Formula; Symmetry; Functional; V/N [Å3/atom]
MgNaO2Rb; No. 15; r2SCAN+D3(BJ); 15.5
H3LiOS; No. 12; r2SCAN+D3(BJ); 11.0
GePd5SiY2; No. 99; LDA; 16.5
Nb2O8TiV; No. 65; SevenNet-l3i5 (machine-learned potential); 11.6
MgPbSe3Sn; No. 5; HSE06; 25.9
CuGa4Pt; No. 123; SevenNet-l3i5 (machine-learned potential); 17.4
Hf2Se6Zr; No. 12; PET-OMAD-S+D3(BJ) (machine-learned potential); 22.5
Ni2RhSc3; No. 123; PBEsol; 15.6
Cd2Se3Zn; No. 36; Stillinger-Weber (force field); 25.9
Cd3STe3Zn; No. 38; PBEsol; 30.1
Ga3InSe4Te4; No. 1; PET-MAD-S 1.6+D3(BJ) (machine-learned potential); 27.9
In4Se3S; P1; rev-vdW-DF2; 26.0